DFT results

[TPSS] B20-type rhodium germanide, neutral Ge-on-Rh antisite defect (Ge_Rh), 32-atom supercell, Rh-rich conditions (remark: doubtful: it includes the strain energy of another functional's geometry): formation energy = 3.88 eV
[PBEsol] Ni3PtSi4 [Pm], neutral Pt-on-Ni antisite (site 3 of 3), 32-atom cell, from the pure elements: formation energy = -0.22 eV
[r2SCAN+SOC] cesium superoxide [I4/mmm], neutral Cs vacancy (V_Cs), Cs-rich chemical potentials, 24 atoms per supercell, biaxial ε∥ = -2% in (001) (remark: doubtful: it includes the strain energy of another functional's geometry): formation energy = 3.80 eV
[PBEsol] B3N2P [Cm], neutral B vacancy (site 1 of 6), 36-atom cell, from the pure elements: formation energy = -0.51 eV
[PBE] NbReSi [P31m], neutral Si vacancy (V_Si) (9-fold site), vs. pure elements, 27 atoms/cell: formation energy = 2.15 eV
[PBE+D3(BJ)] alpha-PbO2-type GeO2 [Pbcn], neutral H interstitial, 24-atom cell, Ge-rich (remark: doubtful: it includes the strain energy of another functional's geometry): formation energy = 1.46 eV
[PBE+D3] Al₂PAs [R3m], neutral Al vacancy (V_Al) (next to 1 As and 3 P), vs. pure elements, 28 atoms/cell (remark: doubtful: it includes the strain energy of another functional's geometry): formation energy = 4.96 eV
[PBEsol] Y2PCl3 [P4/mmm], neutral Y vacancy, 24-atom cell, from the pure elements: formation energy = 5.43 eV
[PBE] TaNb2N3 [P-6m2], neutral N interstitial, 24-atom cell, from the pure elements (remark: doubtful: it includes the strain energy of another functional's geometry): formation energy = 5.41 eV
[BLYP+D4] Al2AsSb [P3m1], neutral Al-on-As antisite (site 2 of 3), 48-atom cell, from the pure elements (remark: doubtful: it includes the strain energy of another functional's geometry): formation energy = 2.81 eV
[LDA] Ge2As2Te5 [P-3m1], neutral As vacancy, 36-atom cell, from the pure elements (remark: doubtful): formation energy = 0.44 eV
[MACE-MPA-0 (machine-learned potential)] Sn₂GeSiO₈ [Cmmm], neutral O vacancy (V_O) (next to 1 Ge, 1 Si and 1 Sn), vs. pure elements, 24 atoms/cell: formation energy = 3.63 eV
[PBE] HfW₅N₆ [P3̄1m], neutral W vacancy (V_W) (site 1 of 3), vs. pure elements, 36 atoms/cell: formation energy = -0.50 eV
[PBE] MoRe3S4Te4 [R3m], neutral Mo-on-Te antisite (next to 3 Re), 48-atom cell, from the pure elements (remark: doubtful: it includes the strain energy of another functional's geometry): formation energy = 3.17 eV
[r2SCAN+rVV10] WSSe [P3m1], neutral S vacancy (V_S) (site 4 of 4), vs. pure elements, 36 atoms/cell (remark: doubtful: it includes the strain energy of another functional's geometry): formation energy = 3.60 eV
[PBE] NbTi₃Si₄ [Pmmm], neutral Si vacancy (V_Si) (site 2 of 2), vs. pure elements, 32 atoms/cell (remark: doubtful: it includes the strain energy of another functional's geometry): formation energy = 1.74 eV